First-principles data

At the GGA-PBEsol level, a neutral Pd-on-Ga antisite defect (Pd_Ga) in ordered ZrPdCuGa0.5Al0.5 in P-4m2 (32-atom cell) shows a density of states within about 0.4 eV of the Fermi level of 0.498 states/eV per atom.